crystal  system  method  remark  E$_{seg}$ at the most stable segregation site, relative to a substitutional site in bulk Al$_{3}$Sc (negative if bound) [eV]
Si substituting for Al at the Σ5 (210)[001] symmetric tilt grain boundary in L1_2-Al$_{3}$Sc  one solute atom per 1.12 nm²  RPBE  not checked against measurements  -0.47